formula & symmetry & theory & remark & result \\
\hline
Ti$_5$Mo$_3$ & R$\bar{3}$m & r2SCAN meta-GGA & the magnetic order is undecided & highest magnetic moment on any atom 0.23 Bohr magnetons; magnetisation μ$_{0M}$ 0.10 T; magnitude of the spin polarization at the Fermi level 1 %; energetic preference for ferromagnetism over the lowest-lying alternative ordering 0.0 meV per magnetic atom \\
YAgSn & P6$_3$mc & r2SCAN meta-GGA & - & net spin moment 0.00 μ_B/atom \\